DFT results

We ran TPSSh on Cd2Zn5HgS2Te6 [Amm2] and found that its calculated band gap is 1.39 eV.

We ran PBEsol on Se substituting for Te in USbTe [P4/nmm] (1 in 8) and found that its lattice constant a is 4.232 Å, its lattice constant c is 8.775 Å, its mean distance from the doped site to its 5 nearest neighbours is 3.028 Å and its change in volume per atom is -1.306 %.

We ran PBEsol on PdTa₅ [Cmmm] and found that its density of states within about 0.2 eV of the Fermi level is 0.866 states/eV per atom.

We ran mTASK on the (001) facet of Pt₂Mg₅ [C2/c] (film thickness 7.5 Å) and found that its work function is 3.50 eV.

We ran N12 on the (110) surface of inverse Heusler Mn2CoGa [F-43m] (8.0 Å film) (remark: doubtful) and found that its net moment is 1.08 μB per atom.

When a neutral C vacancy (next to 3 Mo and 1 Si) in MoSiC2 [R3m] (32-atom cell) is calculated with r2SCAN, the density of states within about 0.4 eV of the Fermi level is 0.379 states/eV per atom.

We ran HISS on the (010) facet of ZnHgSe₂ [Cm] (film thickness 8.3 Å) and found that its calculated smallest direct gap is 2.195 eV.

When the (001) facet of BaH₄O₂Br₂ [C2/c] (film thickness 15.2 Å) is calculated with r2SCAN, the electron affinity is 1.62 eV.

We ran PBEsol on a neutral vacant Nb site (Va_Nb) (site 2 of 3) in NbTiO₄ [Cm] (calculated in a cell of 36 atoms) and found that its density of states within about 0.4 eV of the Fermi level is 0.333 states/eV per atom.

We ran TPSS on the (010) facet of germanium disulfide [Fdd2] (film thickness 20.7 Å) (remark: doubtful: it includes the strain energy of another functional's geometry) and found that its surface energy is 0.21 J/m².

We ran HSE06 on Al substituting for Si (next to 4 Nb, 9 Si and 1 Ti) in TiNb2Si6 [C222] (1 in 24) and found that its substitution energy is 0.34 eV.

When a Sn-for-Ga substitution (Sn_Ga) in Ga₂InBa₅ [Fmmm] (substituted fraction x = 1/8) is calculated with r²SCAN+SOC, the substitution energy is -0.98 eV.

When the (010) surface of Ag2SiTe3 [Cc] (19.9 Å film) is calculated with PBEsol, the electron affinity is 4.68 eV.

When Ga₂Mo₂Hf [P4/mbm] is calculated with PBEsol, the elastic constant C33 is 313.1 GPa, the elastic constant C44 is 121.1 GPa, the Poisson's ratio (Hill average) is 0.258, the longitudinal speed of sound in a polycrystal is 5.598 km/s, the transverse speed of sound in a polycrystal is 3.199 km/s and the elastic Debye temperature is 421.1 K.

We ran r2SCAN on the (100) facet of NiRhNb [Amm2] (film thickness 9.6 Å) and found that its calculated band gap is 0.00 eV.

When the (100) facet of calcium tungstate [I4₁/amd] (film thickness 3.7 Å) is calculated with HISS, the calculated smallest direct gap is 6.945 eV.

When a Cu-for-Ta substitution (Cu_Ta) in wolframite indium tantalate [P2/c] (substituted fraction x = 1/4) is calculated with HSE06, the calculated widest gap near the Fermi level is 3.587 eV and the calculated gap between filled and empty levels is 1.383 eV.

When Al₃PtW₂ [R3̄m] is calculated with vdW-DF3-opt2, the density of states within about 0.4 eV of the Fermi level is 0.405 states/eV per atom.

When Co₄TiMg₃ [P4/mmm] is calculated with MVS, the density of states within about 0.4 eV of the Fermi level is 1.236 states/eV per atom.

When a neutral vacant Cd site (Va_Cd) (site 1 of 2) in ZnCdS₂ [Pmm2] (calculated in a cell of 24 atoms) is calculated with r²SCANh (remark: doubtful: the moment doesn't fit the electron count, so bands are partly filled on this k-mesh), the calculated widest gap near the Fermi level is 1.947 eV, the calculated gap between filled and empty levels is 0.000 eV, the net spin moment of the cell is 0.999 μB and the largest spin moment on one atom is 0.224 μB.

We ran PET-OMat-S+D3(BJ) (machine-learned potential) on the (010) facet of AlGaS₂Se [Cm] (film thickness 7.5 Å) and found that its surface energy is 0.52 J/m².

When a neutral O interstitial (Oᵢ) in SnIn₅Y₂ [Pbam] (relative to the pure elements, supercell of 32 atoms) is calculated with PBEsol, the defect formation energy is -2.22 eV.

We ran HSE06 on a neutral Nb-on-Mo antisite defect (Nb_Mo) in MoNb₄CN₄ [P3m1] (calculated in a cell of 40 atoms) and found that its density of states within about 0.4 eV of the Fermi level is 0.146 states/eV per atom.

When a neutral vacant Pd site (Va_Pd) (site 1 of 3) in Al₆Pd₅ [C2/m] (Al-rich environment, 33 atoms per supercell) is calculated with r2SCAN, the defect formation energy is 0.50 eV.